DFT results

r2SCAN gives BiZn₄Pd₁₅ in P4/mmm a formation energy of -0.30 eV/atom. r2SCAN predicts that GaZn₄Ca₂Si₃ in P4̄m2 has a formation energy of -0.35 eV/atom. r2SCAN gives Ga₃Ir₂Ca₃ in Pnma a formation energy of -0.70 eV/atom. r2SCAN predicts that Ti₂SrBa₂O₇ in I4/mmm has a formation energy of -3.35 eV/atom. r2SCAN gives OsCs₃H₇ in Fmm2 a formation energy of -0.33 eV/atom. r2SCAN+rVV10 gives K₂C₄O₂S₂·2H₂O in P2₁/c a formation energy of -0.83 eV/atom. r2SCAN gives SrLuIO6 in P-31c a formation energy of -2.08 eV/atom. r2SCAN+U predicts that CdCeNaCl₆ in P3̄1c has a formation energy of -2.09 eV/atom.